Compound & Symmetry & System & Theory & Remark & Result \\
\hline
(015)-oriented Pd2Nb surface & Immm, #71 & - & r2SCAN meta-GGA & - & surface formation energy 2.23 J m-2 \\
InCdAgS3 & Cm, #8 & - & HSE06 hybrid DFT & - & computed minimum vertical gap between the valence and conduction bands 1.26 eV; computed E_gap with SO coupling 1.25 eV \\
strontianite (SrCO3) & Pnma, #62 & - & G₀W₀@r2SCAN & - & computed fundamental band gap from G₀W₀ 8.20 eV \\
CuSi31B16P16 & C2, #5 & - & r2SCAN meta-GGA & - & ρ 2.73 g cm⁻³; energy relative to competing phases 81 meV/atom; E_coh per atom 4.88 eV per atom \\
Ti2CAs & P6_3/mmc, #194 & - & r2SCAN meta-GGA & - & bulk modulus 182 GPa \\
Ru2TaTi & Fm-3m, #225 & - & r2SCAN meta-GGA & - & volume per atom 15.1 Å³/atom \\
CrHg7Cs8H8F48 & Cm, #8 & - & r2SCAN meta-GGA & - & volume per atom 16.3 Å³/atom \\
Sr3N2 & Ia-3, #206 & Ge replacing N (Ge_N) & r2SCAN+rVV10, against HSE06's band edges & - & min(ET − EV, EC − ET) for the deepest defect level 0.55 eV; germanium donor binding energy 0.55 eV; Ge acceptor ionization energy 1.22 eV \\
SnNa2O2 & P-1, #2 & - & r2SCAN+rVV10 & - & formation energy per atom -1.60 eV per atom \\
LaCu4Al2 & I4/mmm & - & r2SCAN meta-GGA & - & average vacancy-set energy 0.89 eV \\
Mo8Sc15PrO48 & Fmm2, #42 & - & r2SCANh & - & formation energy per atom -3.04 eV per atom \\
RuZr6O & P-1, #2 & - & r2SCAN meta-GGA & - & formation energy per atom -0.89 eV per atom \\
Cu2Ga2Te3S & C2 & - & derived from a search for surface states (r2SCAN+rVV10) & may differ on a face or cut of like energy & semilocal Eg(surface)/Eg(bulk) 100 % \\
AgKO & I4/mmm, #139 & - & r2SCAN+rVV10 & - & shear modulus of elasticity 15 GPa; modulus of elasticity 38 GPa \\
MoTa2S6 & P6_3/m, #176 & - & r2SCAN+rVV10 & - & volume per atom 18.9 Å³/atom \\
orthorhombic Ni4B3 & - & S in an interstitial position (S_i) & r2SCAN meta-GGA & with one B atom pushed out of its site & ΔV on adding one S atom 17.7 Å3 \\
CuSrSF & P4/nmm, #129 & - & r2SCAN meta-GGA & - & shear modulus of elasticity 37 GPa; modulus of elasticity 95 GPa \\
Zn3Pt4Ca2 & Cmce, #64 & neutral Zn-site vacancy (V_Zn), Zn-rich growth conditions & r2SCAN meta-GGA & - & ΔEf 1.68 eV \\
AgBO2 & Cc, #9 & - & HSE06 hybrid DFT & - & computed energy gap 2.77 eV \\
BeMg15B144N16 & R3m, #160 & - & r2SCAN meta-GGA & - & formation energy per atom -0.42 eV per atom \\
Zr5Si2Te2 & Cmce, #64 & - & r2SCAN meta-GGA & - & volume per atom 21.0 Å³/atom \\
CsLaZnTe3 & Cmcm & (010) surface & r2SCAN meta-GGA & - & valence band maximum below the vacuum level 3.36 eV \\
Ti2In2O7 & Pnma, #62 & ISPIN = 1 & r2SCAN meta-GGA & - & ρ 5.90 g cm⁻³; E_coh per atom 5.68 eV per atom \\
AgSrSF & P4/nmm, #129 & - & r2SCAN+rVV10 & - & ρ 5.53 g cm⁻³; energy relative to competing phases -28 meV/atom; E_coh per atom 4.57 eV per atom \\